Computed values

monoclinic Ir3NiGe2Si2 [Pm] was studied in PET-OMat-S (machine-learned potential), where its E_f equals -0.48 eV atom⁻¹. Within rev-vdW-DF2, trigonal InBNAs [P3m1] is found to have an E_f of 0.39 eV atom⁻¹. Within PBEsol, cubic Li2AuSb [F-43m] is found to have an E_f of -0.56 eV atom⁻¹. orthorhombic BeCd2HgTe4 [Pmm2] was studied in MACE-MPA-0+D3(BJ) (machine-learned potential), where its E_f equals -0.24 eV atom⁻¹. Within LDA, monoclinic BiSbSe2Te [P2/m] is found to have an E_f of -0.26 eV atom⁻¹. Within PBEsol, monoclinic PbZn2SeTe2 [Cm] is found to have an E_f of -0.33 eV atom⁻¹. Within PBE+U, orthorhombic Sb2Co2Ga2O9 [Pbam] is found to have an E_f of -1.76 eV atom⁻¹. BiMn2NiO6 [Cmcm] was studied in PBE+U, where its E_f equals -1.49 eV atom⁻¹.